formula, system, method, remark, result
an isolated pair of neutral As and La atoms, "lowest electronic state found, the interaction energy over the bare nuclei's repulsion", scalar-relativistic r2SCAN, not checked against measurements, screening function of the repulsive pair potential at 0.3 Å 0.120; screening function of the repulsive pair potential at 0.35 Å 0.0949; screening function of the repulsive pair potential at 0.4 Å 0.0745; screening function of the repulsive pair potential at 0.45 Å 0.0590; screening function of the repulsive pair potential at 0.5 Å 0.0478; screening function of the repulsive pair potential at 0.6 Å 0.0326
vacuum-separated HfO2 (011) slab containing 8 cation planes and constructed from the non-centrosymmetric orthorhombic structure (space group Pca2_1), "polar c axis, +3% in-plane biaxial strain, 1 OH⁻ on the P+ face and 1 H⁺ on the P− face per 39 Å²", r2SCAN+rVV10, not checked against measurements, mean M–(μ_2-O) bond distance on the face with positive bound charge 1.99 Å; average Bader charge of O_2c on the P+ surface -1.25 e; mean M–(μ_3-O) bond distance on the face with positive bound charge 2.12 Å; average Bader charge of O_3c on the P+ surface -1.30 e; d_avg(OH–cation) for 1-coordinate OH at the positive polar surface 1.93 Å; average Bader charge of OH coordinated to 1 cation on the positively polarized surface -0.63 e
SiO2 layer on the (001) surface of silicon, Si atom (bonded to 1 N at 1.82 Å and 3 Si at 2.35 to 2.43 Å; bonded to the added N; 5.0 Å into the Si from the interface) at N on Si's site with added H (charge 0; 3.5 Å into the Si from the interface) in a stack, r2SCAN ΔSCF on HSE06 geometries, atoms' shifts narrowly missed their lab check; one small model of the interface; the frozen core made Si's shifts 12% too large in test molecules, "EB(Si 2p, with defect) − EB(Si 2p, same atom without defect) 0.93 eV"
bare TiN(100), "surface Ti atom (bonded to 5 N, and to O of the adsorbate; 0.1 Å above the adsorbate-free surface's top heavy atom; one of 2 alike) beside the adsorbed product of the step MoO2Cl* → MoO2* + Cl* (earlier: MoO2Cl2 dissociates at its bond to Cl), coverage 0.86 per nm²", RPBE ΔSCF on r2SCAN+rVV10 geometries, "its lab check passed, but had no case like this; the product may have lower forms", Ti 2p3/2 core-level shift with respect to the substrate line 0.40 eV